DFT results

[r2SCAN+rVV10] nickel selenide (space group #12): formation enthalpy = -0.17 eV/atom; vs lab value: NiSe (phase not stated): formation enthalpy -14.1 kcal/mol (298 K)
[r2SCAN+rVV10] bixbyite-type bismuth oxide: formation enthalpy = -1.23 eV/atom; vs lab value: Bi2O3 (P21/c): formation enthalpy -573.9 kJ/mol
[r2SCAN+rVV10] SnMoN₂ (space group #29): formation enthalpy = -0.34 eV/atom
[r2SCAN+rVV10] Sn₂GeO₆ (space group #58): formation enthalpy = -1.89 eV/atom
[HSE] CdZnGe2P4 (space group I-4): formation enthalpy = -0.21 eV/atom
[r2SCAN+rVV10] Ti2SiS5 (space group P-1): formation enthalpy = -1.24 eV/atom
[r²SCAN] SrTa₃Au (space group #107): formation enthalpy = 0.28 eV/atom
[r2SCAN+rVV10] TiRu₂O₇ (space group #20): formation enthalpy = -1.76 eV/atom